[r2SCAN on HSE06 geometries] monoclinic HfO2 (space group #14), substitutional P on the O site (P_O), charge 0, spin 1/2, on the O site with 3 Hf at a mean 2.08 Å, about C1 symmetry, nucleus: O with 3 Hf at 2.02 to 2.25 Å, 2.63 Å from the atom with the most spin (remark: this charge is never the stable one): ¹⁷O NQCC = 0.59 MHz, net spin within the atom's Voronoi cell = 0.064 electrons
[r2SCAN on HSE06 geometries] monoclinic O2Zr, substitutional Si on the Zr site (Si_Zr), charge -1, spin 1/2, about C1 symmetry, nucleus: O with 1 Si at 1.69 Å and 2 Zr at 2.15 to 2.16 Å, 1.69 Å from the atom with the most spin: ¹⁷O NQCC = 2.17 MHz, net spin within the atom's Voronoi cell = 0.045 electrons
[r2SCAN on HSE06 geometries] quartz (O2Si) (space group #154), substitutional C on the Si site (C_Si), charge -1, spin 1/2, about C1 symmetry, nucleus: O with 2 Si at 1.60 to 1.61 Å, 3.78 Å from the atom with the most spin (remark: this charge is never the stable one): ¹⁷O NQCC = -5.58 MHz, net spin within the atom's Voronoi cell = 0.004 electrons
[r2SCAN on HSE06 geometries] cubic O3Y2 (space group #206), Y vacancy (V_Y), charge +2, spin 3/2, on the Y site with 6 O at a mean 2.28 Å, about C2 symmetry, nucleus: O with 4 Y at 2.28 to 2.31 Å, 6.05 Å from the atom with the most spin, mean of 2 alike (remark: the state is in doubt; the ground state is unsure): ¹⁷O NQCC = 1.08 MHz, net spin within the atom's Voronoi cell = 0.023 electrons
[r2SCAN on HSE06 geometries] rutile TiO2 (space group P42/mnm), vacancy of Ti, charge 0, spin 1, about C1 symmetry, nucleus: O with 3 Ti at 1.93 to 2.05 Å, 2.65 Å from the atom with the most spin (remark: the state is in doubt): ¹⁷O NQCC = 1.41 MHz, net spin within the atom's Voronoi cell = 0.025 electrons
[r2SCAN on HSE06 geometries] α-Al2O3, interstitial H next to interstitial H (H_i–H_i), charge -1, spin 1/2, about C1 symmetry, nucleus: O with 4 Al at 1.86 to 1.98 Å and 1 H at 2.04 Å, 2.04 Å from the atom with the most spin (remark: this charge is never the stable one): ¹⁷O NQCC = 2.16 MHz, net spin within the atom's Voronoi cell = 0.051 electrons
[r2SCAN on HSE06 geometries] GaInO4Zn (space group #10), substitutional Li on the Zn site next to substitutional N on the O site (Li_Zn–N_O), Ga and Zn ordered in rows, charge -1, spin 1/2, on the O site with 2 Ga and 2 Zn at a mean 2.03 Å, about Cs symmetry, nucleus: O with 1 Ga at 2.00 Å and 3 In at 2.19 to 2.21 Å, 2.79 Å from the atom with the most spin, mean of 2 alike: ¹⁷O NQCC = -0.99 MHz, net spin within the atom's Voronoi cell = 0.024 electrons
[r2SCAN on HSE06 geometries] bixbyite In2O3 (space group Ia-3), Mg on In's site next to a vacancy of O, charge +2, spin 1/2, on the In site with 6 O at a mean 2.19 Å, about C1 symmetry, nucleus: O with 1 Mg at 2.03 Å and 3 In at 2.19 to 2.36 Å, 2.44 Å from the atom with the most spin: ¹⁷O NQCC = -4.69 MHz, net spin within the atom's Voronoi cell = 0.318 electrons
[PBEsol on HSE06 geometries] B1 MgO, Mg vacancy (V_Mg), charge +1, spin 3/2, about C2v symmetry, nucleus: O with 5 Mg at 2.01 to 2.05 Å, 3.07 Å from the atom with the most spin (remark: HSE06, which gave the structure, may spread the hole too far; the sign means little, as η is near 1): ¹⁷O NQCC = -0.72 MHz
[r2SCAN on HSE06 geometries] β-Ga2O3 (space group C2/m), C on O's site, charge +1, spin 1/2, on the O site with 3 Ga at a mean 1.87 Å, about Cs symmetry, nucleus: O with 1 C at 1.45 Å and 2 Ga at 1.99 to 2.00 Å, 1.45 Å from the atom with the most spin (remark: this charge is never the stable one): ¹⁷O NQCC = -7.41 MHz, net spin within the atom's Voronoi cell = 0.062 electrons
[hybrid DFT (HSE06)] zircon-type HfO4Si, substitutional N on the O site next to interstitial H (N_O–H_i), charge -1, spin 1/2, about C1 symmetry, nucleus: O with 1 Si at 1.60 Å and 2 Hf at 2.18 to 2.22 Å, 2.18 Å from the atom with the most spin (remark: this charge is never the stable one; the sign means little, as η is near 1): ¹⁷O NQCC = 2.93 MHz, η = 0.91
[r2SCAN on HSE06 geometries] rutile O2Sn, substitutional Mg on the Sn site (Mg_Sn), charge +1, spin 3/2, about Cs symmetry, nucleus: O with 2 Sn at 2.16 to 2.18 Å and 1 Mg at 2.22 Å, with the most spin, mean of 3 alike (remark: a lower, rearranged state exists; the ground state is unsure): ¹⁷O NQCC = -12.0 MHz, net spin within the atom's Voronoi cell = 0.825 electrons
[r2SCAN on HSE06 geometries] wurtzite OZn, substitutional Ru on the Zn site (Ru_Zn), charge +3, spin 1/2, about Cs symmetry, nucleus: O with 1 Ru at 1.77 Å and 2 Zn at 2.17 Å, 1.77 Å from the atom with the most spin (remark: the sign means little, as η is near 1): ¹⁷O NQCC = -4.06 MHz